DFT results

We ran PBEsol on Cu4ZnAl [C2/m] and found that its incompressibility is 146 GPa.
We ran PBEsol on HfZr3P4 [P-6m2] and found that its atomic volume is 18.0 Å³ per atom.